tetragonal Hf0.5Zr0.5O2 (P42/nmc) whose cation sites are 6.25% La and 6.25% Gd and whose O sites are 3.12% vacant for charge compensation, cell and ions relaxed to zero stress, single Hf14Zr14La2Gd2O62 SQS cell; r2SCAN+rVV10; effective coordination number of lanthanum 7.8; mean La bond length 2.438 angstrom; effective coordination number of hafnium 6.6; mean Hf bond length 2.137 angstrom; effective coordination number of zirconium 6.9; mean Zr bond length 2.161 angstrom